| Compound | Case | Functional | Remark | Result |
|---|---|---|---|---|
| thermal (plasma-free) ALD of Ru on Ru(10-15), Ru(tmm)(CO)<sub>3</sub> + NH<sub>3</sub> chemistry | doses: 10 Pa for 2 s then 100 Pa for 10 s, with 5 s purges, tmm: trimethylenemethane | a mean-field microkinetic model on rev-vdW-DF2 (worse than guessing on published processes) | this model missed its lab check; every site acts as a step edge in the model; the precursor already loosens a ligand as it lands; the model has no sink for the precursor's carbon, so any that stays limits growth; no growth of Ru, with solid C favoured; that may be false, as this functional puts deposition too far uphill | net Ru growth per cycle (100 °C) 0.00 atoms/nm²; net Ru growth per cycle (200 °C) 0.00 atoms/nm²; net Ru growth per cycle (300 °C) 0.00 atoms/nm²; net Ru growth per cycle (400 °C) 0.0059 atoms/nm² |
| RuSi thermal ALD (RuCl4/purge/SiH3N(CH3)2/purge) on RuSi(110) (CsCl-type, Ru/Si-terminated) | doses: 10 Pa for 2 s then 100 Pa for 10 s, with 5 s purges | a mean-field microkinetic model on optB88-vdW//rev-vdW-DF2 (worse than guessing on published processes) | this model missed its lab check; growth from the precursor alone may be false; some by-products' volatility is assumed; saturation is unsure, as dense layers rebuild the surface; self-limited growth, off the film's composition, with solid C favoured | net Ru growth per cycle (200 °C) 4.3 atoms/nm²; net Si growth per cycle (200 °C) 6.4 atoms/nm² |